DFT results

With GGA-PBEsol, we obtain for PbZn2O3 in Immm, #71 an elastic Debye temperature of 339.3 K. With GGA-PBEsol, we obtain for CsRb3Pd2H8 in P-4 a mean electron effective mass of 1.03 electron masses. With rev-vdW-DF2, we obtain for Zr3GeP in Cmcm, #63 a density of states within about 0.4 eV of the Fermi level of 0.616 states/eV per atom. Calculations on Zr3Pt4Sb2As2 in I-42m with MACE-MPA-0 (machine-learned potential) yield a shear modulus (Hill average) of 34.11 GPa, a Young's modulus (Hill average) of 92.97 GPa, an elastic constant C11 of 155.3 GPa, an elastic constant C12 of 82.51 GPa, an elastic constant C13 of 100.7 GPa and an elastic constant C33 of 138.9 GPa. Calculations on MnLa2C2 in I4/mmm with AM05 yield a net magnetic moment of 0.3 μB per atom. With r²SCAN, we obtain for ordered Rb0.25K0.75I in Cmmm, #65 a bulk modulus of 12 GPa. Calculations on Ba2Rh2Zn in R-3m, #166 with GGA-PBEsol (remark: doubtful) yield a density of states within about 0.2 eV of the Fermi level of 1.064 states/eV per atom. Calculations on CrMn2AlB4 in Pmmm with DFT-LDA (remark: doubtful: it includes the strain energy of another functional's geometry) yield a formation energy of -0.5 eV per atom.